First-principles data

gaseous La(iPr-fmd), name: (N,N'-diisopropylformamidinato)lanthanum
functional: r2SCAN-D4//ωB97X-D3(BJ)
remark: a ground state's spin is unsure
singlet–triplet electronic energy gap (E_T − E_S): -0.21 eV

gaseous Sc(SH)2⁻, singlet, anion of: bis(sulfanyl)scandium
functional: ωB97M-V//ωB97X-D3(BJ)
singlet–triplet electronic energy gap (E_T − E_S): 0.48 eV

gaseous MoCl4Br⁺, singlet, cation of: bromotetrachloromolybdenum
functional: ωB97M-V//ωB97X-D3(BJ)
singlet–triplet electronic energy gap (E_T − E_S): 0.38 eV

gaseous RhClBr2, name: dibromochlororhodium
functional: ωB97M-V//ωB97X-D3(BJ)
remark: a ground state's spin is unsure
singlet–triplet electronic energy gap (E_T − E_S): 0.09 eV
quintet-state electronic energy relative to the singlet state: 0.40 eV